DD-RSH-CAM run on double perovskite Ba₂ScNbO₆ finished: computed energy band gap = 5.37 eV